Computed values

- Zn2ZrTiN4 (P3m1), (01-14) surface: DFT (PBEsol) surface formation energy 1.2 J/m^2
- LaWB4 (Cmmm), (131) surface: r2SCAN meta-GGA surface formation energy 2.1 J/m^2
- tetragonal Sr₂MgTeO₆(100) slab: r2SCAN meta-GGA surface formation energy 1.4 J/m^2
- BeCdZn₂P₄ (beryllium cadmium zinc phosphide) (P2₁, monoclinic), (001) surface: r2SCAN meta-GGA surface formation energy 0.7 J/m^2
- Ba₂SrCa₂Ge₂N₆(111̄) slab (C2/c, monoclinic): r2SCAN meta-GGA (remark: may be polar) surface formation energy 1.2 J/m^2
- LuBiS₃ (lutetium bismuth sulfide) (Pnma, orthorhombic), (201) surface: r2SCAN meta-GGA surface formation energy 0.6 J/m^2
- Mg₅ZnSn₆Sb₁₂ (magnesium zinc tin antimonide) (I4̄, tetragonal), (118) surface: r2SCAN meta-GGA (remark: perhaps lowered by a distortion) surface formation energy 0.6 J/m^2
- KBaCu₂Sb₂ (potassium barium copper antimonide) (P2₁/c, monoclinic), (110) surface: r2SCAN+rVV10 surface formation energy 0.7 J/m^2
- NaCl-type MnN(100) slab: r2SCAN meta-GGA surface formation energy 1.0 J/m^2
- V-W-Tc compound VWTc₂ (Fm3̄m, cubic), (221) surface: DFT (PBEsol) surface formation energy 3.4 J/m^2
- Cr₃C₂N(303̄1) slab (P6̄2m, hexagonal), spin polarization neglected: r2SCAN meta-GGA surface formation energy 3.8 J/m^2
- GaAsO4 (P21/c), (10-2) surface: r2SCAN meta-GGA surface formation energy 1.2 J/m^2
- MgBeS₂ (magnesium beryllium sulfide) (I4̄2d, tetragonal), (103) surface: r2SCAN meta-GGA surface formation energy 0.8 J/m^2
- RbBiMo₂O₈ (rubidium bismuth molybdenum oxide) (P3̄m1, trigonal), (0001) surface: r2SCAN meta-GGA surface formation energy 0.2 J/m^2
- Be₂InGa₃Sn₂As₈(111̄) slab (P2, monoclinic): r2SCAN meta-GGA (remark: may be polar) surface formation energy 0.8 J/m^2
- Y₂Si₂O₇(001) slab (P4₁2₁2, tetragonal): r2SCAN meta-GGA surface formation energy 1.2 J/m^2